Computed values

AgAuAs<sub>2</sub>Te<sub>2</sub> (Cc), temperature: 600, bands: hse06, carriers: holes, doping: 19
functional: strained cells' levels (r2SCAN, without spin-orbit coupling)
valence-band deformation potential: 2.7 eV